Computed values

Al2Mo3O12 (Pbcn), holes / r2SCAN + spin-orbit coupling / Seebeck coefficient at 900 K (doping 1e+18 per cm³): 823 μV/K / Seebeck coefficient at 900 K (doping 1e+19 per cm³): 625 μV/K / Seebeck coefficient at 900 K (doping 1e+20 per cm³): 427 μV/K / Seebeck coefficient at 900 K (doping 1e+21 per cm³): 232 μV/K
Cu2YLaO2S2 (P4mm, No. 99), valence-band holes / HSE06 + spin-orbit coupling / Seebeck coefficient at 900 K (doping 1e+18 per cm³): 736 μV/K / Seebeck coefficient at 900 K (doping 1e+19 per cm³): 538 μV/K / Seebeck coefficient at 900 K (doping 1e+20 per cm³): 341 μV/K / Seebeck coefficient at 900 K (doping 1e+21 per cm³): 156 μV/K
BaPdP2O8 (C2/m, No. 12), valence-band holes / HSE06 + spin-orbit coupling / Seebeck coefficient at 900 K (doping 1e+18 per cm³): 780 μV/K / Seebeck coefficient at 900 K (doping 1e+19 per cm³): 581 μV/K / Seebeck coefficient at 900 K (doping 1e+20 per cm³): 382 μV/K / Seebeck coefficient at 900 K (doping 1e+21 per cm³): 181 μV/K
antiperovskite Sc3AlC (Pm-3m), electrons / r2SCAN + spin-orbit coupling (remark: The undoped crystal's own electrons and holes change the coefficient by 10 μV/K or more up to 10²⁰ per cm³ at 300 K, up to 10²¹ at 600 K and up to 10²¹ at 900 K, and the second set's often at heavier doping and lower temperature too. Those values hang on the overlap, and on giving electrons and holes the same relaxation time. r2SCAN can close a real gap. HSE06 gives these bands no gap) / Seebeck coefficient at 900 K (doping 1e+18 per cm³): -22 μV/K / Seebeck coefficient at 900 K (doping 1e+19 per cm³): -24 μV/K / Seebeck coefficient at 900 K (doping 1e+20 per cm³): -33 μV/K / Seebeck coefficient at 900 K (doping 1e+21 per cm³): -79 μV/K
vacancy-ordered double perovskite SnCs2Cl6 (Fm-3m, No. 225), conduction electrons / HSE06 + spin-orbit coupling / Seebeck coefficient at 900 K (doping 1e+18 per cm³): -558 μV/K / Seebeck coefficient at 900 K (doping 1e+19 per cm³): -361 μV/K / Seebeck coefficient at 900 K (doping 1e+20 per cm³): -176 μV/K
GaPt2Hf2Sb (I-42d, No. 122), conduction electrons / HSE06 + spin-orbit coupling / Seebeck coefficient at 900 K (doping 1e+18 per cm³): -687 μV/K / Seebeck coefficient at 900 K (doping 1e+19 per cm³): -506 μV/K / Seebeck coefficient at 900 K (doping 1e+20 per cm³): -311 μV/K / Seebeck coefficient at 900 K (doping 1e+21 per cm³): -137 μV/K
CsSiP2O7F (P21, No. 4), conduction electrons / HSE06 + spin-orbit coupling / Seebeck coefficient at 900 K (doping 1e+18 per cm³): -554 μV/K / Seebeck coefficient at 900 K (doping 1e+19 per cm³): -356 μV/K / Seebeck coefficient at 900 K (doping 1e+20 per cm³): -171 μV/K
ZnSO4 (Pnma, No. 62), valence-band holes / r2SCAN + spin-orbit coupling / Seebeck coefficient at 900 K (doping 1e+18 per cm³): 807 μV/K / Seebeck coefficient at 900 K (doping 1e+19 per cm³): 608 μV/K / Seebeck coefficient at 900 K (doping 1e+20 per cm³): 410 μV/K / Seebeck coefficient at 900 K (doping 1e+21 per cm³): 212 μV/K
SrAgAlF6 (P-31c), holes / r2SCAN + spin-orbit coupling (remark: The holes are so heavy that they may hop rather than move in bands, which the calculation assumes) / Seebeck coefficient at 900 K (doping 1e+18 per cm³): 890 μV/K / Seebeck coefficient at 900 K (doping 1e+19 per cm³): 692 μV/K / Seebeck coefficient at 900 K (doping 1e+20 per cm³): 493 μV/K / Seebeck coefficient at 900 K (doping 1e+21 per cm³): 293 μV/K
SrCaAs2 (P-62m), holes / HSE06 + spin-orbit coupling / Seebeck coefficient at 900 K (doping 1e+18 per cm³): -191 μV/K / Seebeck coefficient at 900 K (doping 1e+19 per cm³): 207 μV/K / Seebeck coefficient at 900 K (doping 1e+20 per cm³): 201 μV/K / Seebeck coefficient at 900 K (doping 1e+21 per cm³): 77 μV/K
CdZn2Se3 (Cc), holes / r2SCAN + spin-orbit coupling / Seebeck coefficient at 900 K (doping 1e+18 per cm³): 674 μV/K / Seebeck coefficient at 900 K (doping 1e+19 per cm³): 477 μV/K / Seebeck coefficient at 900 K (doping 1e+20 per cm³): 285 μV/K / Seebeck coefficient at 900 K (doping 1e+21 per cm³): 127 μV/K
BaNb4O11 (P6322), holes / r2SCAN + spin-orbit coupling / Seebeck coefficient at 900 K (doping 1e+18 per cm³): 827 μV/K / Seebeck coefficient at 900 K (doping 1e+19 per cm³): 629 μV/K / Seebeck coefficient at 900 K (doping 1e+20 per cm³): 430 μV/K / Seebeck coefficient at 900 K (doping 1e+21 per cm³): 232 μV/K
K2CuVS4 (Fddd), electrons / r2SCAN + spin-orbit coupling (remark: The undoped crystal's own electrons and holes change the coefficient by 10 μV/K or more up to 10¹⁸ per cm³ at 900 K, and the second set's often at heavier doping and lower temperature too. Those values hang on the gap, and on giving electrons and holes the same relaxation time. r2SCAN usually makes a gap too narrow. HSE06 gives these bands a gap of 2.29 eV) / Seebeck coefficient at 900 K (doping 1e+18 per cm³): -726 μV/K / Seebeck coefficient at 900 K (doping 1e+19 per cm³): -585 μV/K / Seebeck coefficient at 900 K (doping 1e+20 per cm³): -387 μV/K / Seebeck coefficient at 900 K (doping 1e+21 per cm³): -191 μV/K
CdS (P63mc, No. 186), valence-band holes / r2SCAN + spin-orbit coupling / Seebeck coefficient at 900 K (doping 1e+18 per cm³): 737 μV/K / Seebeck coefficient at 900 K (doping 1e+19 per cm³): 539 μV/K / Seebeck coefficient at 900 K (doping 1e+20 per cm³): 343 μV/K / Seebeck coefficient at 900 K (doping 1e+21 per cm³): 163 μV/K
Y4Hf3O12 (P-1), holes / HSE06 + spin-orbit coupling (remark: The holes are so heavy that they may hop rather than move in bands, which the calculation assumes) / Seebeck coefficient at 900 K (doping 1e+18 per cm³): 850 μV/K / Seebeck coefficient at 900 K (doping 1e+19 per cm³): 652 μV/K / Seebeck coefficient at 900 K (doping 1e+20 per cm³): 454 μV/K / Seebeck coefficient at 900 K (doping 1e+21 per cm³): 256 μV/K
ordered Sr0.25Ca0.75TiO3 (Pm, No. 6), valence-band holes / HSE06 + spin-orbit coupling / Seebeck coefficient at 900 K (doping 1e+18 per cm³): 879 μV/K / Seebeck coefficient at 900 K (doping 1e+19 per cm³): 681 μV/K / Seebeck coefficient at 900 K (doping 1e+20 per cm³): 482 μV/K / Seebeck coefficient at 900 K (doping 1e+21 per cm³): 287 μV/K